Relaxed structures from a DFT study of interstitial N near the interface of amorphous Al2O3 on amorphous InGaZn4O7

They can include metastable forms and reference structures, such as a clean host or a free molecule. Learned potentials proposed many of the starting structures, and made any amorphous part.

A periodic cell (Al52Ga11In11NO155Zn44, charge -1), relaxed in HSE06:
274
Lattice="11 0 0 0 11 0 0 0 25.5228" pbc="T T T"
Zn 3.573 4.398 0.041
Zn 0.559 1.329 0.164
O 5.526 3.893 0.164
O 8.561 7.736 0.159
Al 10.684 4.579 0.338
Zn 2.215 6.992 0.393
Zn 5.083 8.623 0.367
Ga 6.649 0.474 0.513
Zn 10.507 7.899 0.456
O 7.008 9.709 0.561
In 7.559 5.801 0.668
O 3.2 8.844 0.762
Zn 8.626 2.255 1.428
O 2.981 5.607 1.413
O 5.989 7.189 1.403
O 3.973 1.826 1.659
O 10.437 1.518 1.796
O 7.767 3.934 2.048
O 6.875 1.329 2.115
O 10.856 4.456 2.119
O 0.867 7.584 2.097
In 7.74 8.424 2.092
In 5.72 3.157 2.248
Zn 4.45 6.502 2.366
O 8.581 6.537 2.52
Zn 1.35 5.681 2.564
Zn 2.367 8.897 2.605
Zn 10.768 10.85 2.777
O 9.541 9.338 2.869
O 1.703 10.681 2.896
Ga 3.064 0.932 3.018
Zn 0.324 2.742 3.127
O 4.846 4.829 3.256
Zn 10.475 7.695 3.549
In 8.921 4.782 3.614
O 3.792 7.905 3.59
O 6.951 9.602 3.574
O 2.174 2.42 3.736
O 4.388 0 3.858
Zn 6.288 0.643 3.881
O 5.561 2.529 4.346
O 1.975 5.443 4.418
Zn 5.307 8.914 4.39
Ga 8.629 10.003 4.52
In 3.42 3.811 4.614
O 10.275 0.119 4.739
O 10.17 3.309 4.654
Zn 5.764 5.639 4.76
O 9.97 6.219 4.921
O 0.883 8.335 4.869
Zn 2.582 7.32 5.034
O 7.697 0.409 5.345
O 7.577 4.976 5.279
Zn 0.894 10.234 5.396
O 6.309 7.312 5.456
In 0.37 4.777 5.647
O 8.909 8.535 5.575
Zn 4.236 0.343 5.77
Zn 9.405 1.542 5.885
Ga 8.069 6.82 5.861
O 4.654 4.592 6.033
In 6.411 3.176 6.208
O 5.223 9.71 6.157
O 2.406 0.099 6.266
O 1.786 3.47 6.505
In 10.646 7.861 6.583
O 3.237 7.777 6.783
Zn 6.69 10.783 6.941
O 5.361 1.405 7.005
Zn 1.498 1.569 6.984
Zn 5.287 8.085 7.132
O 8.166 2.435 7.154
O 0.527 6.083 7.33
O 0.599 9.482 7.401
O 10.674 1.42 7.534
O 8.828 6.967 7.615
Zn 2.651 9.511 7.656
Zn 4.686 5.135 7.887
Zn 2.269 6.759 8.081
O 6.162 3.97 8.247
Ga 1.863 3.763 8.348
O 5.611 6.76 8.445
Zn 9.677 2.826 8.518
O 6.857 9.662 8.5
Zn 4.239 1.193 8.585
Zn 10.996 10.83 8.658
O 2.523 2.106 8.838
Zn 7.023 2.335 8.826
O 2.996 5.093 8.797
Zn 10.094 5.707 8.821
O 3.87 10.305 8.992
O 0.273 3.945 9.21
Zn 7.075 5.468 9.206
In 8.397 8.449 9.164
O 8.716 4.448 9.376
O 2.183 7.992 9.529
O 9.514 10.126 9.736
O 5.698 1.398 9.934
O 8.6 2.01 10.108
O 10.267 7.226 10.057
Zn 5.721 10.247 10.107
O 1.172 10.969 10.244
Zn 5.47 7.429 10.264
O 7.473 7.084 10.437
Ga 0.974 7.331 10.74
Zn 3.189 5.014 10.797
In 2.866 9.619 10.783
Ga 8.556 0.337 10.851
In 2.143 1.693 10.961
O 4.84 5.813 11.099
Ga 8.479 3.634 11.168
Zn 0.299 4.366 11.191
O 3.704 3.18 11.348
O 4.726 8.794 11.342
Ga 5.46 2.531 11.362
O 6.693 3.909 11.369
Zn 10.793 9.984 11.403
O 7.182 10.331 11.392
O 1.56 5.759 11.461
Zn 8.945 6.971 11.745
O 3.424 0.346 11.893
O 9.589 4.991 11.854
O 1.188 8.73 11.928
O 0.67 2.681 12.064
O 9.771 0.387 12.227
N 4.894 5.777 12.578
O 9.448 8.641 12.654
O 5.774 1.619 13.019
O 8.531 2.669 12.955
Zn 6.71 5.285 12.959
Ga 10.226 1.948 13.107
Zn 4.789 7.68 13.069
Zn 7.766 9.582 13.07
Al 4.184 0.802 13.408
Zn 4.158 4.029 13.402
Zn 0.122 8.553 13.635
O 8.179 6.31 13.734
Zn 9.86 5.36 13.806
O 3.367 2.191 14.007
O 3.045 7.744 14.021
Ga 7.109 2.413 14.146
Zn 1.572 2.848 14.136
O 6.383 8.374 14.16
O 0.278 1.335 14.42
O 2.592 4.642 14.416
O 0.37 6.745 14.394
O 4.261 10.272 14.371
O 10.667 3.82 14.467
O 6.301 4.045 14.455
Al 2.184 6.332 14.569
O 7.238 10.684 14.64
O 1.218 9.758 14.737
Al 2.888 9.228 14.949
Al 7.613 7.366 15.064
Al 5.793 9.827 15.274
Al 0.355 0.066 15.549
O 7.831 1.913 15.834
Al 8.107 0.209 16.04
O 9.108 7.84 15.982
O 9.714 10.493 15.989
Al 5.933 4.735 16.096
O 4.323 5.648 16.067
Al 10.853 3.846 16.182
Al 3.164 4.207 16.213
O 6.79 6.386 16.247
Al 0.146 6.863 16.203
O 4.699 3.229 16.314
O 1.57 3.251 16.343
O 1.871 6.309 16.326
O 5.412 0.189 16.622
O 3.223 8.859 16.593
O 10.179 5.473 16.701
O 6.391 8.904 16.712
Al 9.751 9.075 17.043
O 0.951 0.545 17.053
O 7.443 4.191 17.063
O 0.364 8.362 17.149
Al 4.923 1.774 17.228
O 9.915 2.938 17.294
Al 3.432 6.334 17.511
Al 1.648 1.983 17.602
Al 8.02 2.576 17.558
Al 8.606 5.381 17.614
Al 6.394 7.428 17.792
Al 2.008 8.77 17.82
O 7.769 10.967 17.787
O 3.325 1.523 18.002
O 3.073 4.634 18.009
Al 6.104 10.216 18.008
O 6.258 2.321 18.308
O 5.018 6.497 18.451
O 7.769 6.597 18.604
O 2.503 7.311 18.66
O 9.517 9.467 18.75
O 2.199 10.089 18.94
O 1.123 2.902 19.014
O 8.848 1.899 19.101
Al 10.233 3.089 19.146
O 5.957 8.788 19.086
O 9.198 4.591 19.169
Al 8.96 0.15 19.285
Al 3.353 0.353 19.331
O 5.115 0.126 19.368
Al 2.535 4.147 19.594
Al 5.793 3.091 19.793
O 6.475 4.689 20.121
O 1.151 5.32 20.067
Al 5.208 5.919 20.101
Al 10.039 8.52 20.117
O 3.989 3.069 20.17
Al 8.183 5.645 20.188
O 0.754 8.421 20.248
O 10.701 0.274 20.329
Al 2.036 6.999 20.345
O 9.341 7.018 20.491
Al 1.2 10.167 20.499
Al 5.048 8.632 20.589
O 7.784 10.812 20.598
O 3.589 5.553 20.652
Al 6.134 0.328 20.894
O 2.484 0.433 20.879
O 10.525 3.061 20.988
O 3.335 8.325 21.014
O 5.951 2.05 21.214
O 5.865 7.149 21.207
Al 0.557 4.412 21.432
Al 10.756 1.459 21.707
O 9.547 9.2 21.691
O 5.321 9.972 21.678
Al 4.311 2.595 21.898
O 2.169 3.787 22.025
O 8.381 5.566 22.049
O 1.849 6.629 22.147
Al 9.043 7.306 22.215
Al 8.433 10.492 22.266
O 0.961 10.095 22.437
Al 3.283 5.326 22.512
O 9.247 1.14 22.561
Al 2.358 0.33 22.664
O 3.986 1.139 22.844
O 4.716 4.067 22.839
Al 3 8.048 22.769
O 6.856 0.302 23.019
O 1.077 1.646 22.956
O 10.784 4.837 22.978
O 7.639 7.948 23.007
Al 5.987 7.209 23.09
O 4.226 6.801 23.177
O 10.448 7.495 23.294
O 7.559 3.382 23.403
Al 8.957 4.59 23.355
Al 10.626 9.306 23.409
Al 5.085 10.531 23.403
O 3.288 9.812 23.489
Al 7.894 1.663 23.56
Al 0.83 6.357 23.668
Al 1.646 3.285 23.77
O 8.98 9.946 23.929
Al 6.05 4.219 24.008
O 2.276 5.087 24.085
O 5.76 8.843 24.092
O 6.556 5.874 24.21
O 1.943 7.855 24.222
Al 7.708 8.879 24.559
O 3.021 2.753 24.759
Al 2.124 9.558 24.989
O 5.058 0.376 25.092
O 0.397 3.168 25.097
O 9.074 4.732 25.13
O 0.308 9.518 25.118
O 7.999 1.471 25.278
O 2.18 0.332 25.367
O 0.343 6.146 25.431
Al 3.633 1.342 25.514

A periodic cell (Al52Ga11In11NO155Zn44, charge -1), relaxed in HSE06:
274
Lattice="11 0 0 0 11 0 0 0 25.5228" pbc="T T T"
Zn 3.583 4.407 0.037
Zn 0.568 1.333 0.176
O 5.539 3.908 0.165
O 8.56 7.731 0.152
Al 10.692 4.581 0.333
Zn 2.214 6.999 0.399
Zn 10.508 7.894 0.449
Zn 5.088 8.614 0.36
Ga 6.648 0.471 0.517
O 7.01 9.705 0.562
In 7.562 5.791 0.663
O 3.207 8.845 0.76
Zn 8.623 2.253 1.433
O 2.986 5.609 1.412
O 5.994 7.175 1.4
O 3.97 1.826 1.663
O 10.435 1.516 1.8
O 7.767 3.936 2.049
O 6.872 1.321 2.121
O 10.861 4.457 2.114
O 0.876 7.581 2.093
In 7.738 8.415 2.09
In 5.718 3.162 2.259
Zn 4.454 6.497 2.376
O 8.613 6.539 2.517
Zn 1.359 5.675 2.57
Zn 2.376 8.901 2.615
Zn 10.758 10.842 2.782
O 9.532 9.323 2.891
O 1.698 10.687 2.868
Ga 3.059 0.934 3.027
Zn 0.323 2.746 3.129
O 4.832 4.83 3.284
Zn 10.485 7.677 3.538
In 8.928 4.787 3.616
O 3.787 7.894 3.603
O 6.938 9.55 3.601
O 2.167 2.419 3.753
Zn 6.272 0.619 3.881
O 4.375 10.995 3.869
O 5.56 2.521 4.335
O 1.956 5.44 4.429
Zn 5.304 8.87 4.449
Ga 8.617 9.974 4.54
In 3.398 3.814 4.643
O 10.247 0.111 4.732
O 10.178 3.322 4.656
Zn 5.716 5.648 4.809
O 0.882 8.339 4.864
O 9.975 6.225 4.954
Zn 2.58 7.311 5.054
O 7.557 4.989 5.244
O 7.672 0.38 5.347
Zn 0.86 10.243 5.41
O 6.262 7.299 5.555
O 8.886 8.525 5.644
In 0.37 4.768 5.686
Zn 4.205 0.321 5.785
Zn 9.398 1.524 5.881
Ga 8.038 6.812 5.87
O 4.622 4.58 6.073
In 6.411 3.166 6.171
O 5.172 9.685 6.193
O 2.367 0.115 6.26
O 1.81 3.524 6.579
In 10.653 7.834 6.571
O 3.223 7.735 6.812
Zn 6.659 10.757 6.933
O 5.359 1.4 6.997
Zn 1.501 1.604 7.019
O 8.167 2.434 7.12
Zn 5.274 8.098 7.269
O 0.524 6.094 7.369
O 0.539 9.49 7.381
O 10.66 1.424 7.515
Zn 2.595 9.48 7.631
O 8.673 6.866 7.659
Zn 4.656 5.048 7.967
Zn 2.334 6.69 8.149
O 6.233 4.007 8.171
Ga 1.911 3.791 8.45
Zn 9.664 2.828 8.502
O 6.816 9.58 8.467
Zn 4.219 1.182 8.568
O 5.509 6.71 8.595
Zn 10.946 10.838 8.643
O 2.501 2.08 8.818
Zn 6.999 2.34 8.777
Zn 7.239 5.62 8.861
Zn 10.141 5.695 8.857
O 3.833 10.306 8.927
O 3.049 5.086 9.016
O 0.26 3.912 9.21
In 8.41 8.466 9.201
O 8.714 4.466 9.35
O 2.101 8.045 9.46
O 9.459 10.189 9.735
O 5.697 1.391 9.897
O 10.2 7.288 10
O 8.542 2.058 10.091
Zn 5.731 10.213 10.063
O 1.111 10.972 10.232
O 7.482 7.078 10.447
Zn 5.528 7.218 10.471
Ga 0.906 7.384 10.688
In 2.826 9.627 10.696
Ga 8.525 0.401 10.864
In 2.086 1.669 10.943
Ga 8.368 3.694 11.113
Zn 0.204 4.337 11.192
O 4.721 8.811 11.177
Ga 5.399 2.515 11.319
O 3.643 3.087 11.265
Zn 3.145 4.996 11.305
O 1.412 5.77 11.303
O 6.557 3.968 11.354
O 7.15 10.391 11.416
Zn 10.755 10.016 11.451
Zn 8.9 6.996 11.802
O 3.397 0.3 11.855
O 9.505 4.988 11.857
O 1.203 8.748 11.894
O 0.664 2.692 12.1
O 9.735 0.448 12.247
O 5.269 6.337 12.35
O 9.493 8.695 12.604
O 8.434 2.654 12.9
N 4.153 5.494 12.887
O 5.684 1.656 13.014
Zn 6.72 5.204 12.951
Zn 4.914 8.2 13.024
Zn 7.897 9.711 13.085
Ga 10.17 2.035 13.16
Al 4.157 0.709 13.364
Zn 0.214 8.487 13.612
Zn 4.295 3.619 13.713
O 8.109 6.328 13.706
Zn 9.864 5.412 13.814
O 3.286 7.805 14.032
O 3.3 1.953 14.142
Zn 1.555 2.776 14.123
O 6.505 8.54 14.141
Ga 7.121 2.299 14.155
O 4.332 10.226 14.341
O 0.234 1.312 14.428
O 10.517 3.745 14.444
O 6.295 3.982 14.434
O 0.114 6.779 14.381
O 2.59 4.431 14.501
Al 3.195 6.119 14.504
O 7.264 10.872 14.621
O 1.29 9.754 14.712
Al 7.576 7.388 15.036
Al 2.936 9.21 14.991
Al 5.859 9.931 15.28
Al 0.379 0.025 15.529
O 7.884 1.954 15.87
O 4.319 5.643 15.929
O 9.738 10.441 15.965
Al 8.181 0.246 16.068
Al 10.822 3.812 16.147
Al 5.973 4.742 16.07
O 2.091 6.323 16.14
Al 0.4 6.773 16.09
O 8.89 7.863 16.094
O 6.656 6.43 16.162
O 4.689 3.269 16.318
Al 3.072 4.162 16.257
O 1.507 3.207 16.39
O 5.424 0.247 16.61
O 3.246 8.874 16.641
O 10.316 5.481 16.706
O 6.327 8.954 16.698
O 7.514 4.271 17.013
Al 9.768 9.005 17.018
O 0.939 0.491 17.059
O 0.389 8.29 17.072
Al 4.919 1.806 17.236
O 9.914 2.954 17.319
Al 3.429 6.373 17.461
Al 1.609 1.935 17.626
Al 8.039 2.643 17.567
Al 8.723 5.43 17.6
Al 6.404 7.449 17.733
Al 1.986 8.779 17.821
O 7.777 10.967 17.789
O 3.315 1.53 17.997
O 3.073 4.669 17.989
Al 6.1 10.234 18
O 6.269 2.391 18.285
O 5.017 6.495 18.38
O 7.772 6.6 18.549
O 2.468 7.294 18.63
O 9.571 9.485 18.723
O 2.203 10.091 18.947
O 1.133 2.887 19.038
O 8.844 1.915 19.111
O 5.954 8.793 19.071
Al 10.24 3.101 19.161
O 9.221 4.617 19.167
Al 8.971 0.157 19.269
Al 3.362 0.357 19.329
O 5.131 0.156 19.354
Al 2.539 4.153 19.58
Al 5.802 3.113 19.793
O 6.477 4.716 20.098
O 1.155 5.314 20.063
Al 5.206 5.943 20.052
Al 10.044 8.54 20.105
O 3.998 3.083 20.153
Al 8.172 5.667 20.16
O 0.759 8.422 20.243
O 10.714 0.285 20.33
Al 2.038 6.997 20.33
O 9.307 7.054 20.465
Al 1.208 10.171 20.504
O 3.595 5.565 20.624
Al 5.057 8.644 20.578
O 7.798 10.812 20.59
Al 6.151 0.341 20.893
O 2.498 0.437 20.88
O 10.524 3.069 20.998
O 3.342 8.326 20.994
O 5.956 2.063 21.204
O 5.871 7.154 21.178
Al 0.573 4.409 21.433
Al 10.763 1.465 21.709
O 9.564 9.211 21.688
O 5.324 9.984 21.665
Al 4.306 2.605 21.887
O 2.191 3.786 22.019
O 8.402 5.569 22.028
O 1.86 6.629 22.135
Al 9.049 7.311 22.199
Al 8.443 10.496 22.261
O 0.973 10.098 22.437
Al 3.297 5.332 22.498
O 9.256 1.142 22.566
Al 2.367 0.337 22.665
O 3.996 1.147 22.838
O 4.726 4.074 22.827
Al 3.007 8.052 22.755
O 6.861 0.311 23.004
O 1.087 1.655 22.951
O 10.8 4.837 22.978
O 7.646 7.954 22.99
Al 5.998 7.21 23.07
O 4.238 6.807 23.156
Al 8.967 4.596 23.343
O 10.457 7.493 23.279
O 7.568 3.386 23.397
Al 10.632 9.306 23.402
Al 5.09 10.537 23.396
O 3.3 9.813 23.48
Al 7.9 1.666 23.561
Al 0.843 6.359 23.662
Al 1.66 3.289 23.771
O 8.982 9.944 23.926
Al 6.057 4.223 24.001
O 2.29 5.09 24.076
O 5.77 8.845 24.084
O 6.567 5.878 24.192
O 1.956 7.854 24.214
Al 7.71 8.876 24.552
O 3.037 2.758 24.758
Al 2.132 9.556 24.983
O 5.063 0.379 25.088
O 0.413 3.17 25.1
O 9.082 4.733 25.121
O 0.314 9.509 25.112
O 2.183 0.334 25.348
O 7.995 1.473 25.279
O 0.351 6.148 25.423
Al 3.637 1.343 25.516

A periodic cell (Al52Ga11In11O155Zn44), relaxed in r2SCAN:
273
Lattice="11 0 0 0 11 0 0 0 25.5228" pbc="T T T"
Al 3.604 1.352 0.031
Zn 3.544 4.382 0.071
Zn 0.533 1.328 0.218
O 5.493 3.879 0.16
O 8.547 7.75 0.168
Al 10.655 4.574 0.352
Zn 2.202 6.979 0.41
Zn 5.064 8.638 0.397
Ga 6.617 0.488 0.513
Zn 10.488 7.894 0.486
O 6.978 9.717 0.589
In 7.538 5.792 0.681
O 3.181 8.851 0.786
Zn 8.604 2.283 1.433
O 2.973 5.594 1.44
O 5.985 7.191 1.413
O 3.933 1.862 1.686
O 10.402 1.525 1.822
O 6.854 1.351 2.115
O 7.725 3.95 2.052
O 10.835 4.455 2.135
O 0.872 7.58 2.069
In 7.734 8.423 2.134
In 5.671 3.167 2.286
Zn 4.461 6.484 2.387
O 8.651 6.55 2.524
Zn 1.345 5.661 2.604
Zn 2.363 8.872 2.656
Zn 10.719 10.871 2.802
O 9.546 9.318 2.967
O 1.677 10.665 3.008
Ga 3.055 0.935 3.052
Zn 0.333 2.753 3.161
O 4.872 4.844 3.335
Zn 10.518 7.659 3.528
In 8.939 4.783 3.616
O 3.802 7.876 3.618
O 6.971 9.542 3.686
O 4.434 10.926 3.744
Zn 6.36 0.548 3.811
O 2.155 2.409 3.807
O 5.409 2.434 4.435
Zn 5.225 8.978 4.425
O 1.932 5.447 4.463
Ga 8.691 9.981 4.632
O 10.184 3.328 4.695
In 3.413 3.839 4.702
O 10.323 0.127 4.794
Zn 5.755 5.766 4.821
O 0.993 8.378 4.797
O 9.945 6.331 5.01
Zn 2.639 7.246 5.089
Zn 1.11 10.34 5.182
O 7.7 0.428 5.329
O 7.57 4.99 5.258
Zn 4.412 0.679 5.589
O 6.399 7.391 5.564
Zn 9.463 1.61 5.825
In 0.346 4.816 5.781
Ga 8.177 6.847 5.897
O 8.95 8.659 5.907
O 2.559 0.331 6.087
O 4.694 4.669 6.099
In 6.48 3.257 6.155
O 5.006 9.784 6.204
In 10.848 8 6.562
O 1.906 3.631 6.672
O 3.352 7.677 6.831
Zn 1.57 1.717 6.859
Zn 6.666 10.755 6.856
O 5.505 1.446 7.077
O 8.241 2.462 7.118
Zn 5.421 8.105 7.206
Zn 3.044 9.643 7.232
O 0.961 9.538 7.359
O 10.787 1.527 7.518
O 0.605 6.219 7.46
O 8.7 6.768 7.739
Zn 4.702 5.104 7.973
O 6.255 3.982 8.245
Zn 2.388 6.829 8.231
Zn 9.745 2.887 8.438
O 6.781 9.546 8.361
Zn 4.25 1.175 8.517
Ga 2 3.849 8.536
Zn 0.149 10.864 8.46
O 5.635 6.734 8.566
Zn 6.99 2.227 8.671
Zn 7.318 5.576 8.751
O 2.653 2.163 8.939
Zn 10.293 5.727 8.914
O 3.908 10.287 8.906
In 8.352 8.412 9.078
O 3.154 5.135 9.159
O 8.838 4.456 9.292
O 0.45 4.021 9.491
O 9.598 10.071 9.54
O 5.735 1.31 9.903
O 2.354 7.7 9.911
Zn 5.699 10.148 9.964
O 8.652 1.981 10.053
O 1.218 10.973 10.14
O 10.408 7.074 10.358
Zn 5.585 7.239 10.424
O 7.57 7.058 10.49
Ga 8.583 0.256 10.617
In 2.886 9.588 10.624
In 2.158 1.702 10.94
Ga 8.446 3.656 10.944
Zn 3.503 5.115 11.141
Ga 1.079 7.197 11.09
Zn 10.892 9.96 11.117
O 4.785 8.812 11.247
O 7.237 10.223 11.193
Ga 5.465 2.369 11.344
O 6.674 3.771 11.394
Zn 0.391 4.346 11.454
O 3.802 3.185 11.639
Zn 8.999 6.794 11.764
O 3.362 0.26 11.851
O 9.546 4.823 11.894
O 4.955 6.094 11.986
O 1.035 8.776 12.041
O 1.728 5.722 12.091
O 9.656 0.07 12.166
O 0.651 2.523 12.155
Zn 6.406 5.151 12.784
Zn 7.714 9.707 12.938
O 5.642 1.4 13.022
Ga 10.182 1.63 12.974
Zn 4.792 7.841 12.984
O 8.573 2.559 13.092
O 9.059 8.251 13.271
Al 4.052 0.524 13.416
Zn 4.212 3.319 13.723
Zn 10.984 8.581 13.687
Zn 9.225 4.527 13.817
O 7.855 5.863 13.861
O 3.062 7.591 13.859
Al 2.066 6.116 13.951
Ga 7.089 2.033 14.09
O 6.419 8.364 14.091
Zn 1.473 2.691 14.19
O 3.172 1.746 14.25
O 6.159 3.745 14.272
O 2.85 4.539 14.322
O 0.439 6.821 14.369
O 4.224 10.016 14.367
O 0.041 1.273 14.497
O 10.87 4.002 14.482
Al 7.957 7.485 14.522
O 7.201 10.765 14.588
O 1.232 9.711 14.764
Al 2.83 8.967 14.937
Al 5.79 9.767 15.234
Al 0.295 10.965 15.575
O 7.843 1.886 15.849
O 9.645 10.291 15.928
Al 6.114 4.387 15.957
O 4.44 6.143 15.988
Al 8.116 0.173 16.056
O 2.064 6.04 16.133
Al 0.453 6.738 16.124
O 8.721 7.637 16.112
O 4.628 3.378 16.248
Al 10.937 3.912 16.194
Al 3.037 4.415 16.193
O 1.615 3.247 16.307
O 5.889 6.113 16.322
O 5.387 0.258 16.543
O 3.069 8.54 16.617
O 7.71 4.314 16.733
O 6.169 8.896 16.718
O 10.374 5.527 16.784
O 0.285 8.258 17.035
Al 9.614 8.867 17.005
O 0.855 0.525 17.069
Al 4.874 1.841 17.149
O 9.978 2.965 17.248
Al 8.121 2.673 17.483
Al 3.386 6.587 17.481
Al 1.62 1.964 17.55
Al 8.756 5.505 17.555
O 7.723 10.924 17.762
O 3.301 1.537 17.926
Al 6.27 7.514 17.858
Al 1.838 8.771 17.862
O 3.178 4.777 17.969
Al 6.042 10.276 17.99
O 6.261 2.533 18.134
O 7.664 6.573 18.439
O 4.845 6.752 18.583
O 2.248 7.259 18.633
O 9.487 9.436 18.681
O 1.14 2.945 18.939
O 2.198 10.105 18.902
O 8.848 1.902 19.004
Al 10.249 3.099 19.119
O 9.132 4.588 19.096
O 6.009 8.89 19.134
Al 8.939 0.143 19.242
O 5.109 0.24 19.313
Al 3.331 0.406 19.31
Al 2.53 4.211 19.512
Al 5.75 3.127 19.715
O 6.406 4.743 20.037
O 3.949 3.088 20.09
O 1.096 5.297 20.061
Al 8.099 5.631 20.141
Al 5.119 5.956 20.126
Al 9.966 8.538 20.094
O 0.686 8.445 20.203
O 10.658 0.273 20.282
Al 1.953 6.989 20.358
O 9.192 7.054 20.406
Al 1.161 10.179 20.482
Al 5.016 8.638 20.583
O 7.766 10.85 20.566
O 3.514 5.554 20.652
O 2.434 0.462 20.841
Al 6.117 0.367 20.904
O 10.523 3.038 20.937
O 3.282 8.324 20.982
O 5.927 2.105 21.14
O 5.834 7.161 21.212
Al 0.559 4.371 21.439
O 5.259 10.005 21.643
Al 10.728 1.444 21.696
O 9.489 9.201 21.664
Al 4.258 2.636 21.851
O 2.171 3.762 22.039
O 8.367 5.544 21.997
O 1.797 6.637 22.148
Al 8.985 7.3 22.179
Al 8.396 10.506 22.245
O 0.917 10.1 22.395
O 9.216 1.151 22.542
Al 3.251 5.328 22.534
Al 2.332 0.342 22.639
O 3.967 1.155 22.777
O 4.7 4.096 22.799
Al 2.951 8.065 22.767
O 1.045 1.641 22.948
O 6.811 0.338 22.961
O 10.759 4.81 22.965
O 7.607 7.937 23.017
Al 5.949 7.221 23.11
O 4.184 6.821 23.162
O 10.41 7.489 23.246
Al 8.925 4.588 23.343
O 7.522 3.388 23.383
Al 10.588 9.305 23.406
Al 5.043 10.555 23.39
O 3.238 9.838 23.481
Al 7.869 1.675 23.559
Al 0.788 6.358 23.676
Al 1.624 3.272 23.79
O 8.934 9.958 23.909
Al 6.012 4.218 24.007
O 2.246 5.087 24.093
O 5.725 8.87 24.093
O 6.523 5.875 24.201
O 1.914 7.859 24.236
Al 7.684 8.883 24.573
O 3.021 2.744 24.74
Al 2.094 9.562 25.022
O 5.029 0.404 25.076
O 0.383 3.16 25.117
O 9.049 4.723 25.119
O 0.27 9.522 25.106
O 7.978 1.473 25.275
O 2.153 0.332 25.428
O 0.305 6.144 25.426
